Calculated properties

bare Ta(110), surface Ta atom (bonded to 10 Ta, and to N of the adsorbate; 0.3 Å above the adsorbate-free surface's top heavy atom; one of 4 alike) beside the adsorbed product of the step Ti(NMe2)4 → Ti(NMe2)3* + NMe2*, coverage 0.81 per nm² | r2SCAN ΔSCF on r2SCAN+rVV10 geometries (remark: its lab check passed, but had no case like this; the product may have lower forms) | core-level Ta 4f7/2 binding energy (from the Fermi level, calibrated to one measured line): 22.16 eV | core-level Ta 4f7/2 binding-energy shift (relative to the substrate's own line): 0.59 eV | initial-state part of the Ta 4f7/2 shift (relative to the substrate's own line): 0.64 eV | final-state (screening) part of the Ta 4f7/2 shift (relative to the substrate's own line): -0.05 eV